Calculated properties

compound; symmetry; system; functional; remark; defect formation enthalpy ΔHf [eV]
ScY4P5; I4/m, no. 87; neutral point defect O_i, 30-atom cell, from the pure elements; SCAN+rVV10; doubtful: it includes the strain energy of another functional's geometry; -2.27
FeTiSi; P-62m, no. 189; neutral point defect v_Fe, 27-atom cell, from the pure elements; PET-OMat-S (machine-learned potential); -; 1.99
Ag2RuBr6; -; neutral Ag vacancy in a sheet, 36-atom cell, from the pure elements; r²SCAN; -; 0.74
Ga7Ag2Sr3; C2/m, no. 12; neutral point defect v_Ga (7-fold site), 36-atom cell, from the pure elements; PET-MAD-S 1.6 (machine-learned potential); -; 0.88
Ga4Al2PAs5; Pm; neutral As vacancy (site 5 of 5), 24-atom cell, from the pure elements; mBEEF; doubtful: it includes the strain energy of another functional's geometry; 4.40
Cd3Mg3S2Se4; Cm, no. 8; neutral point defect v_Se (site 4 of 4), 36-atom cell, from the pure elements; r²SCAN; -; 3.89
In6N2PAs3; P1, no. 1; neutral point defect P_As (site 2 of 3), 24-atom cell, from the pure elements; HSE06; doubtful: it includes the strain energy of another functional's geometry; 0.06
LaRhAl11; P-1; neutral Al vacancy (next to 12 Al, 1 La and 1 Rh), 26-atom cell, from the pure elements; PBEsol; -; 0.94
ordered GaSe0.75S0.25; Pmn21, no. 31; neutral point defect v_Ga (site 4 of 4), 32-atom cell, from the pure elements; rVV10; -; 2.51
Au2Sr2Ba5; P-3m1, no. 164; neutral point defect Sr_i, 36-atom cell, from the pure elements; MACE-MPA-0 (machine-learned potential); doubtful: the cell, or its vacuum, may be too small for this result; 1.10
Li2K2SSe; P4mm, no. 99; neutral point defect S_Se, 24-atom cell, from the pure elements; LDA; doubtful: it includes the strain energy of another functional's geometry; -0.19
AlBi2LaO6; R3, no. 146; neutral point defect v_Bi (site 1 of 2), 30-atom cell, from the pure elements; r²SCAN; -; 4.80
NbHf2Se2Te4; P3m1, no. 156; neutral point defect v_Te (site 4 of 4), 36-atom cell, from the pure elements; r2SCAN+D3(BJ); -; 3.29
Mg5CaSe6; C2/m, no. 12; neutral point defect v_Mg (site 1 of 3), 36-atom cell, from the pure elements; PET-OMAD-S (machine-learned potential); -; 3.95
ordered Cd0.5Hg0.5Se; I-42d, no. 122; neutral point defect v_Cd, 32-atom cell, from the pure elements; r2SCAN+SOC; doubtful: it includes the strain energy of another functional's geometry; 3.30
Nb2ZrMgO8; P2, no. 3; neutral point defect v_Nb (site 2 of 2), 48-atom cell, from the pure elements; MS0; doubtful: it includes the strain energy of another functional's geometry; 16.39
ScSr2O3Cl; P4/nmm, no. 129; neutral point defect v_Cl, 28-atom cell, from the pure elements; r²SCAN; -; 4.87
Al3Ga3N5As; P3m1, no. 156; neutral point defect v_Ga (site 2 of 3), 48-atom cell, from the pure elements; HSE06; doubtful: it includes the strain energy of another functional's geometry; 2.12
Y2Ir4CuP3; P-4m2; neutral P vacancy (4-fold site), 40-atom cell, from the pure elements; PBEsol; -; 3.23
Al2O3; Pm, no. 6; neutral point defect v_O (site 1 of 9), 30-atom cell, Al-rich; HSE06; -; 1.45
PtCa2Ge2; C2/m, no. 12; neutral point defect v_Ge (4-fold site), 30-atom cell, from the pure elements; PET-OMat-S (machine-learned potential); -; 1.48
HfZrCSb; P63mc; neutral Sb interstitial, 32-atom cell, from the pure elements; PET-OMAD-S (machine-learned potential); -; 6.97
Ti4Zr3HfN4; Pm, no. 6; neutral point defect v_N (next to 4 Ti and 2 Zr), 24-atom cell, from the pure elements; PET-OMat-S (machine-learned potential); -; 4.14
ordered Zr0.5Ti1.5C; P-3m1, no. 164; neutral point defect v_Ti, 36-atom cell, from the pure elements; r2SCAN+D3(BJ)-ATM; -; 4.58